Computed values

r²SCAN on r²SCAN+rVV10 geometries gives a surface Mo atom (bonded to O and 10 Mo, and to Cl of the adsorbate; 1.1 Å below the adsorbate-free surface's top heavy atom; one of 2 alike) beside reacted AlCl3 (split into AlCl2 (on O) and Cl (on Mo)) on (110) surface of molybdenum with a 2×1 superstructure of oxygen in threefold hollows at half-monolayer coverage (coverage 0.89 × 10¹⁴ cm⁻²) (remark: other products may be lower) a ground-state q_Bader(Mo) of 0.50 e, a final-state Bader charge of Mo, including the core-hole charge of 0.05 e and a difference between the highest and lowest initial-state Mo 3d5/2 shifts of like atoms of 0.06 eV.